DFT results

Compound	System	Method	Remark	Result
reaction AlI3* → AlI2* + I* on Al-terminated θ-CuAl2(001) precovered with 2.2 acac per nm²	1.83 nm² cell, acac: acetylacetonate	harmonic transition-state theory on RPBE//rev-vdW-DF2	the layer has a lower arrangement that the search missed; the surface itself rearranges; the layer rearranges into a higher form than its reference, and a lower one may exist; may be too fast, as any rise to the separated fragments isn't counted	common logarithm of the reaction probability per surface collision from the gas phase at 300 °C, layer blocking not included -11.8
the reaction Rh(MeCp)(chd)* → Rh(cyclo[C(CH2)CHCHCHCH])(chd)* + H* on Rh(100)	chd: 1,3-cyclohexadiene	harmonic transition-state theory on optB88-vdW//rev-vdW-DF2	the same calculation in rev-vdW-DF2 missed its lab check on barriers	log10 of the probability of reaction per surface impingement from the gas at 300 °C 0.0
the reaction Ru(CH2CHCHCH2)(CO)3* → Ru(CO)3* + CH2CHCHCH2* on Ru(0001) precovered with 10.1 H per nm²	1.59 nm² cell	harmonic transition-state theory on r2SCAN+rVV10//rev-vdW-DF2	the same calculation in rev-vdW-DF2 missed its lab check on clean surfaces' barriers; the barrier may be too high, as the path starts above the reactants' lowest state; the search may have missed a lower arrangement of the layer; no saddle was found on the path; may be too fast, as any rise to the separated fragments isn't counted	common logarithm of the reaction probability per surface collision from the gas phase at 300 °C, layer blocking not included 0.0
N2H4* dissociation to NH2NH* + H* on PF3/Mo(110) with 3.6 PF3 species/nm²	1.12 nm² cell	harmonic transition-state theory on RPBE//rev-vdW-DF2	the barrier may be too high, as the path starts above the reactants' lowest state; any barrier to entering the layer is left out	common logarithm of the reaction probability per surface collision from the gas phase at 300 °C, layer blocking not included -0.3
Cl loss from SiH3Cl* to give SiH3* and Cl* on the Si-terminated (10-12) facet of NbSi2 already carrying 16.3 F adatoms per nm²	1.53 nm² cell	harmonic transition-state theory on optB88-vdW//rev-vdW-DF2	the same calculation in rev-vdW-DF2 missed its lab check on clean surfaces' barriers; the layer has a lower arrangement that the search missed; the barrier may be too high, as the path starts above the reactants' lowest state; the saddle has no imaginary mode on a rigid slab; the surface itself rearranges; the layer rearranges into a higher form than its reference, and a lower one may exist; may include a further rebuilding of the surface	common logarithm of the reaction probability per surface collision from the gas phase at 300 °C, layer blocking not included -33.2
the reaction RhCl3* → RhCl2* + Cl* on Si-terminated MnP-type RhSi(011) (axes b < a < c) precovered with 20.2 Rh per nm²	1.58 nm² cell	harmonic transition-state theory on RPBE//rev-vdW-DF2	the saddle is mainly another motion than the bond's breaking; may be too fast, as any rise to the separated fragments isn't counted	log10 of the probability of reaction per surface impingement from the gas at 300 °C 0.0
decomposition of *HCOOH to *HCO and *OH on PF3-modified Ir(111) (PF3 coverage 2.9 nm⁻²)	1.03 nm² cell	harmonic transition-state theory on optB88-vdW//rev-vdW-DF2	the same calculation in rev-vdW-DF2 missed its lab check on clean surfaces' barriers; any barrier to entering the layer is left out	common logarithm of the reaction probability per surface collision from the gas phase at 300 °C, layer blocking not included -1.8
reaction AlCl3* → AlCl2* + Cl* on Al-terminated RuAl(100) precovered with 11.2 CO per nm²	1.07 nm² cell	harmonic transition-state theory on optB88-vdW//rev-vdW-DF2	the same calculation in rev-vdW-DF2 missed its lab check on clean surfaces' barriers; the saddle has no imaginary mode on a rigid slab; the layer rearranges into a higher form than its reference, and a lower one may exist; may be too fast, as any rise to the separated fragments isn't counted	common logarithm of the reaction probability per surface collision from the gas phase at 300 °C, layer blocking not included -18.9